compound & symmetry & theory & result \\
\hline
La2 N1 Sb1 Sr1 & P4/mmm, No. 123 & r²SCAN+rVV10 & electrons per atom (filled shells, Sb 5p) 4.0; band centre from the Fermi level (filled shells, Sb 5p) -3.03 eV; electrons per atom (filled shells, N 2p) 4.1; band centre from the Fermi level (filled shells, N 2p) -3.25 eV \\
Au1 Ge2 La1 Mg1 & I-4m2, No. 119 & DFT (r2SCAN) & shear modulus 31.2 GPa; Young's modulus 83.0 GPa; Poisson ratio 0.33; density 7.93 g/cm³; hydrostatic bulk modulus 81.3 GPa; universal anisotropy index 0.49 \\
K2PbNpSe4 & P2/m & hybrid DFT (HSE06) & calculated band gap 1.45 eV \\
Au2 Rh1 Sc1 & I4/mmm, No. 139 & DFT (r2SCAN) & mean Bader charge (Sc) 1.67 e; mean Bader charge (Rh) -0.52 e; mean Bader charge (Au) -0.57 e \\
Be1 Cr1 F6 Pb1 & P1, No. 1 & hybrid DFT (HSE06) & calculated least direct gap 3.94 eV; calculated band gap with spin-orbit coupling 3.57 eV \\
Ga1 Ge2 Mg1 Sr1 & I-4m2, No. 119 & DFT (r2SCAN) & elastic constant (C11) 97.9 GPa; elastic constant (C12) 27.4 GPa; elastic constant (C13) 37.7 GPa; elastic constant (C33) 76.5 GPa; elastic constant (C44) 16.4 GPa; elastic constant (C66) 29.3 GPa \\
C3 Cr2 Gd2 & C2/m, No. 12 & DFT (r2SCAN) & plasma frequency 2.02 eV; rms Fermi velocity 2.00 ×10⁵ m/s; resistivity times mean free path 26.1 ×10⁻¹⁶ Ω m²; lowest plasma frequency 1.40 eV; highest plasma frequency 2.65 eV; resistivity times mean free path along best axis 15.7 ×10⁻¹⁶ Ω m² \\
ZnPaF6 & Fm-3m & DFT (r2SCAN) & electron effective mass 3.70 electron masses \\
molybdenum(IV) oxide (MoO₂) & Fm-3m, No. 225 & r²SCAN+U & mean Bader basin volume (Mo) 10.3 Å³; mean Bader basin volume (O) 9.9 Å³ \\
Na3TlCl4 & Pmmm & r²SCAN+rVV10 & energy above hull 56 meV/atom; cohesive energy 3.23 eV/atom; density 3.46 g/cm³; formation energy with spin-orbit coupling -1.837 eV/atom \\
Sr10Fe5WMo4O30 & P-1 & r²SCAN+U & formation energy -2.58 eV per atom \\
Ba2 Cd1 F6 & Immm, No. 71 & DFT (r2SCAN) & volume 17.3 Å³ per atom \\
Mg2 O8 Te1 U1 & Cmmm, No. 65 & r²SCAN shifted to the HSE06 gap & refractive index at long wavelengths 1.98; electronic permittivity 3.90; refractive index at 589 nm 2.03; birefringence at long wavelengths 0.230; birefringence at 589 nm 0.259; Abbe number 25 \\
Ni1 Pt2 Sr2 & Immm, No. 71 & DFT (r2SCAN) & volume 22.2 Å³ per atom \\
C7 Re2 Sc5 & Cmmm, No. 65 & DFT (r2SCAN) & absorption of a small sphere in water (400 to 700 nm) 12 μm²/μm³; absorption of a small sphere in water (700 to 1350 nm) 5.8 μm²/μm³ \\
Ag4 Ba1 Sn6 & P-6m2, No. 187 & DFT (r2SCAN) & electrons per atom (filled shells, Ba 5p) 6.0; band centre from the Fermi level (filled shells, Ba 5p) -14.50 eV; electrons per atom (filled shells, Ag 4d) 9.8; band centre from the Fermi level (filled shells, Ag 4d) -5.41 eV; electrons per atom (filled shells, Sn 5s) 1.7; band centre from the Fermi level (filled shells, Sn 5s) -7.06 eV \\
perovskite YFO & - & r²SCAN+U & electron density of states mass 3.5 m_e; effective density of conduction states at 300 K 1.6e+20 per cm³; distance to the next conduction band of its spin 0.00 eV; hole mass 2.6 m_e; hole density of states mass 3.1 m_e; effective density of valence states at 300 K 1.3e+20 per cm³ \\
C₁₁H₄Cl₂F₃N₅O₃S₄ & P-1, No. 2 & r²SCAN+rVV10 & mean Bader charge (C) 0.66 e; mean Bader charge (H) 0.11 e; mean Bader charge (O) -1.40 e; mean Bader charge (N) -1.29 e; mean Bader charge (S) 1.31 e; mean Bader charge (Cl) -0.16 e \\
SrLa2Pd & Cmcm & DFT (r2SCAN) & log moment slope with log volume 1.53; hydrostatic bulk modulus 22.7 GPa \\
CaNiF4 & I4/mcm & r²SCAN+U & volume 12.4 Å³ per atom \\
TaWFe4 & F-43m & DFT (r2SCAN) & mean Bader charge (Ta) 1.05 e; mean Bader charge (W) -0.07 e; mean Bader charge (Fe) -0.24 e \\
Li1 Sc2 Te3 & Immm, No. 71 & r²SCAN+rVV10 & unscreened plasma energy of free electrons 3.07 eV; least unscreened plasma energy over polarisations 2.41 eV; lowest plasmon 1.18 eV; width of clear window above plasmon 0.07 eV; sunlight absorbed by an opaque piece 68 %; daylight through a 10 nm film 55 % \\
ZnGa2Bi2 & P4/mbm & DFT (r2SCAN) & states at Fermi level with spin-orbit coupling 0.45 per eV per atom \\
K2 Nd2 Pa1 Se6 & C2/m, No. 12 & r²SCAN+rVV10 & net moment without 4f moments 1 μB per formula unit; magnetisation without 4f moments 0.032 T \\
Ga6 Hf1 Ti5 & Immm, No. 71 & DFT (r2SCAN) & electrons per atom (filled shells, Hf 5d) 3.3; band centre from the Fermi level (filled shells, Hf 5d) -2.26 eV; electrons per atom (filled shells, Ti 3d) 2.9; band centre from the Fermi level (filled shells, Ti 3d) -1.46 eV; electrons per atom (filled shells, Ga 4s) 1.1; band centre from the Fermi level (filled shells, Ga 4s) -6.99 eV \\
Cl6 Ge1 Li2 Mg1 & R3, No. 146 & r²SCAN+SOC & valence spin splitting 5 meV; conduction spin splitting 9 meV; conduction spin splitting coefficient α 0.08 eV Å \\
chalcopyrite-type BeSiP₂ & - & DFT (r2SCAN) & bulk over shear modulus 1.31; longitudinal sound speed 9.05 km/s; transverse sound speed 5.57 km/s; mean sound speed 6.14 km/s; Debye temperature 716 K; minimum lattice thermal conductivity 1.7 W/(m K) \\
Ba2 Pa1 Rb1 S5 & Immm, No. 71 & r²SCAN+rVV10 & band centre from the valence band top (filled shells, Pa 5f) -1.32 eV; electrons per atom (filled shells, S 3p) 4.9; band centre from the valence band top (filled shells, S 3p) -1.62 eV \\
Ca3Tl & Fm-3m & DFT (r2SCAN) & plasma frequency 3.32 eV; rms Fermi velocity 3.97 ×10⁵ m/s; resistivity times mean free path 19.4 ×10⁻¹⁶ Ω m² \\
Cu2 H2 K1 O10 Se2 & C2/m, No. 12 & DFT (r2SCAN) & volume 15.2 Å³ per atom \\
H8 N2 O13 P4 Sn1 & P-1, No. 2 & r²SCAN+rVV10 & electrons per atom (filled shells, Sn 5p) 0.9; band centre from the valence band top (filled shells, Sn 5p) -5.62 eV; electrons per atom (filled shells, P 3p) 1.1; band centre from the valence band top (filled shells, P 3p) -5.30 eV; electrons per atom (filled shells, O 2p) 5.0; band centre from the valence band top (filled shells, O 2p) -2.66 eV \\
Li3 Mn2 S6 Ti1 & C2/m, No. 12 & DFT (r2SCAN) & calculated band gap 0.00 eV \\